Simulation summary

compound  method  distance to the nearest W atom (at its lowest site) [Å]  height above the clean surface's outermost atom (at its lowest site) [Å]  Bader charge (at its lowest site) [e]  magnitude of its Hirshfeld spin moment (at its lowest site) [μB]
one Ru adatom on the W(110) surface biaxially compressed by 1.5%  r2SCAN+rVV10  2.40  1.82  -0.62  0.00